PbSrS2 in No. 141 / r2SCAN meta-GGA / DOS effective mass of electrons mde 1.05 mₑ / smallest principal value of the conduction-band effective mass tensor 0.23 mₑ / largest principal value of the conduction-band effective mass tensor 1.62 mₑ / CB to CB+1 separation ΔE at the CBM k-point 0.02 eV / hole DOS mass 1.73 mₑ / mh* along the lightest direction 0.25 mₑ
lithium gallate (LiGaO2) in No. 122 / r2SCAN meta-GGA / DOS effective mass of electrons mde 0.414 mₑ / smallest principal value of the conduction-band effective mass tensor 0.394 mₑ / largest principal value of the conduction-band effective mass tensor 0.435 mₑ / CB to CB+1 separation ΔE at the CBM k-point 3.10 eV / hole DOS mass 6.629 mₑ / mh* along the lightest direction 2.051 mₑ
PdMnLa2O6 in No. 148 / r2SCAN meta-GGA / DOS effective mass of electrons mde 3.16 mₑ / smallest principal value of the conduction-band effective mass tensor 0.72 mₑ / largest principal value of the conduction-band effective mass tensor 0.90 mₑ / CB to CB+1 separation ΔE at the CBM k-point 0.00 eV / hole DOS mass 1.59 mₑ / mh* along the lightest direction 0.52 mₑ
PbSb2O4 in No. 12 / r2SCAN+rVV10 / DOS effective mass of electrons mde 0.90 mₑ / smallest principal value of the conduction-band effective mass tensor 0.47 mₑ / largest principal value of the conduction-band effective mass tensor 0.64 mₑ / CB to CB+1 separation ΔE at the CBM k-point 0.53 eV / hole DOS mass 2.31 mₑ / mh* along the lightest direction 0.89 mₑ